With PET-OMat-S (machine-learned potential), we obtain for MnFe₂ in #164 (under biaxial strain of -3% in the (0001) plane, other dimensions fixed) an energy relative to the unstrained structure of 30.07 meV/atom and a mean in-plane stress (negative in compression) of -14.28 GPa.
Calculations on rutile NiF2 in P42/mnm (-1.6% biaxial strain in the (001) plane) with MACE-MPA-0 (machine-learned potential) yield an energy relative to the unstrained structure of 2.577 meV/atom and a mean in-plane stress (negative in compression) of -2.253 GPa.
Calculations on GeSi2O6 in C222 (+1.6% biaxial strain in the (010) plane) with PET-OMAD-S (machine-learned potential) yield an energy relative to the unstrained structure of 3.849 meV/atom and a mean in-plane stress (negative in compression) of 2.656 GPa.
With PET-OMat-S+D3(BJ) (machine-learned potential), we obtain for ScInAlGaO₆ in #146 (under biaxial strain of -2.25% in the (0001) plane, other dimensions fixed) an energy relative to the unstrained structure of 17.34 meV/atom and a mean in-plane stress (negative in compression) of -12.08 GPa.
With PET-OMAD-S (machine-learned potential), we obtain for Li₂HfMoO₆ in #5 (under biaxial strain of -2.4% in the (010) plane, other dimensions fixed) an energy relative to the unstrained structure of 6.328 meV/atom and a mean in-plane stress (negative in compression) of -3.794 GPa.
With SevenNet-l3i5 (machine-learned potential), we obtain for orthorhombic CrB (under biaxial strain of +0.8% in the (001) plane) an energy relative to the unstrained structure of 1.555 meV/atom and a mean in-plane stress (negative in compression) of 3.693 GPa.
With DFT (LDA), we obtain for In₃GaTe₄ in #97 (under biaxial strain of +3% in the (001) plane, other dimensions fixed) an energy relative to the unstrained structure of 9.831 meV/atom and a mean in-plane stress (negative in compression) of 1.736 GPa.
With GFN1-xTB (tight binding), we obtain for WMoSSe₃ in #156 (ε_[112̄0] = +1.6%, uniaxial) an energy relative to the unstrained structure of 2.201 meV/atom and a σ (uniaxial, tension positive) of 2.307 GPa.
With SevenNet-l3i5 (machine-learned potential), we obtain for orthorhombic MgGeN₂ (ε_[001] = -0.75%, uniaxial) an energy relative to the unstrained structure of 0.491 meV/atom and a σ (uniaxial, tension positive) of -1.726 GPa.
Calculations on an atomically thin sheet of MoS₂ (ε_biax = +0.8% in plane) with PET-OMAD-S (machine-learned potential) yield an energy relative to the unstrained structure of 1.819 meV/atom and an average in-plane stress (tensile positive) of 1.270 N/m.
With MACE-MPA-0 (machine-learned potential), we obtain for LaNi₂Zn in #194 (under biaxial strain of -2.4% in the (0001) plane) an energy relative to the unstrained structure of 9.885 meV/atom and a mean in-plane stress (negative in compression) of -4.114 GPa.
Calculations on Sc₂InGaO₆ in #146 (ε_[112̄0] = +1.2%, uniaxial) with DFT-PBEsol yield an energy relative to the unstrained structure of 1.032 meV/atom and a σ (uniaxial, tension positive) of 2.595 GPa.
Calculations on ScIn2GaO6 in R3 (+1.5% biaxial strain in the (0001) plane) with DFT-PBE yield an energy relative to the unstrained structure of 5.257 meV/atom and a mean in-plane stress (negative in compression) of 4.833 GPa.
With PET-OMat-S (machine-learned potential), we obtain for CuAl₃ in #166 (under biaxial strain of +1.5% in the (112̄0) plane) an energy relative to the unstrained structure of 2.552 meV/atom and a mean in-plane stress (negative in compression) of 1.887 GPa.
With DFT-r2SCAN, we obtain for MgZnO₂ in #166 (ε_[112̄0] = -1.5%, uniaxial) an energy relative to the unstrained structure of 1.835 meV/atom and a σ (uniaxial, tension positive) of -4.174 GPa.
With PBE+D3(BJ), we obtain for fluorite CaF₂ (under biaxial strain of -2% in the (001) plane) an energy relative to the unstrained structure of 6.503 meV/atom and a mean in-plane stress (negative in compression) of -3.841 GPa.
Calculations on MgZnSe₂ in #156 (ε_[0001] = +1.5%, uniaxial) with DFT-PBE yield an energy relative to the unstrained structure of 0.990 meV/atom and a σ (uniaxial, tension positive) of 1.012 GPa.
Calculations on Ti₂SO in #44 (ε_[100] = -1%, uniaxial) with DFT-PBEsol yield an energy relative to the unstrained structure of 1.203 meV/atom and a σ (uniaxial, tension positive) of -3.021 GPa.
Calculations on SrCaFe₂O₆ in #123 (under biaxial strain of +3% in the (100) plane) with SevenNet-l3i5 (machine-learned potential) yield an energy relative to the unstrained structure of 13.50 meV/atom and a mean in-plane stress (negative in compression) of 6.098 GPa.
With DFT-PBE, we obtain for an atomically thin sheet of CuTe (ε_biax = +3% in plane) (remark: doubtful) an energy relative to the unstrained structure of 9.591 meV/atom.
Calculations on RhCo in R-3m (-3% biaxial strain in the (0001) plane) with CHGNet 0.3.0 (machine-learned potential) yield an energy relative to the unstrained structure of 31.48 meV/atom and a mean in-plane stress (negative in compression) of -14.78 GPa.
Calculations on Co₂Al₅ in #194 (under biaxial strain of +0.8% in the (0001) plane) with PET-MAD-S 1.6 (machine-learned potential) yield an energy relative to the unstrained structure of 1.353 meV/atom and a mean in-plane stress (negative in compression) of 1.985 GPa.
With PET-OMat-S (machine-learned potential), we obtain for YSc₂InN₄ in #119 (under uniaxial strain of -3% in the [110] direction, other dimensions fixed) an energy relative to the unstrained structure of 12.32 meV/atom and a σ (uniaxial, tension positive) of -10.70 GPa.
With MACE-MPA-0+D3(BJ) (machine-learned potential), we obtain for BiSb3SeTe5 in R3m (-2% biaxial strain in the (0001) plane) an energy relative to the unstrained structure of 4.476 meV/atom and a mean in-plane stress (negative in compression) of -1.163 GPa.
Calculations on In₃SbP₂ in #119 (under biaxial strain of -1.5% in the (110) plane, other dimensions fixed) with WC yield an energy relative to the unstrained structure of 4.703 meV/atom and a mean in-plane stress (negative in compression) of -1.855 GPa.
Calculations on PbGeSi14 in P-42m (+1.6% uniaxial strain along [001], other dimensions held) with DFT-PBE yield an energy relative to the unstrained structure of 2.307 meV/atom and a σ (uniaxial, tension positive) of 2.139 GPa.
With PET-MAD-S 1.6 (machine-learned potential), we obtain for Sr₂Cu₂SiGe in #25 (under biaxial strain of +2% in the (001) plane, other dimensions fixed) an energy relative to the unstrained structure of 7.195 meV/atom and a mean in-plane stress (negative in compression) of 2.414 GPa.
With MACE-MPA-0 (machine-learned potential), we obtain for Sr₂CoMnO₅ in #123 (ε_[001] = +1.2%, uniaxial) an energy relative to the unstrained structure of 0.995 meV/atom and a σ (uniaxial, tension positive) of 2.004 GPa.
With SevenNet-0 (machine-learned potential), we obtain for PtNiGe in Pm (+2% uniaxial strain along [001], other dimensions held) an energy relative to the unstrained structure of 3.031 meV/atom and a σ (uniaxial, tension positive) of 3.386 GPa.
Calculations on In₄GaP₂As₃ in #44 (under biaxial strain of +1% in the (100) plane) with DFT-PBE yield an energy relative to the unstrained structure of 1.828 meV/atom and a mean in-plane stress (negative in compression) of 1.100 GPa.
With MACE-MPA-0 (machine-learned potential), we obtain for AuCu₅I₆ in #156 (under biaxial strain of -1% in the (112̄0) plane) an energy relative to the unstrained structure of 0.982 meV/atom and a mean in-plane stress (negative in compression) of -0.535 GPa.
With rigid-ion Morse (force field), we obtain for ZrSi₂O₆ in #21 (under biaxial strain of +1.5% in the (010) plane) an energy relative to the unstrained structure of 2.789 meV/atom and a mean in-plane stress (negative in compression) of 1.677 GPa.